First-principles data

## pristine TiN(100), ordered monolayer of the carboxylic acid C7HF5O2 (R-COOH → RCOO* + ½ H2, R = pentafluorophenyl), molecules packed at 2.8 per nm², 1 to a cell
r2SCAN+rVV10 on rev-vdW-DF2 geometries results
remark: not checked against measurements
grafting energy per molecule from the vapour onto the ungrafted surface (favourable when negative): -2.96 eV
substrate workfunction (WF) before SAM deposition: 2.80 eV